Within MACE-MPA-0 (machine-learned potential), vanadium replacing Ti in monoclinic Sc3Ti2TaN6 (scandium titanium tantalum nitride) (C2/m) (1 in 6) is found to have a substitutional energy of 1.44 eV.

The (100) surface of BaPt2Al2 (I4/mmm) (8.5 Å film) was studied in WC, where its workfunction equals 3.01 eV.